First-principles data

## InGe₂P (Pmn2₁)
r2SCAN, of the electrons alone, at long wavelengths results
birefringence: 0.031
refractive index: 3.674

## TlLaO₂ (R-3m)
r2SCANh, of the electrons alone, at long wavelengths results
birefringence: 0.094
refractive index: 2.365